Sc2SeTe2 in R-3m, +2.25% shear strain between [1-100] and [11-20] by rVV10 => lowest optical phonon at the zone centre (negative if imaginary) 49.77 cm⁻¹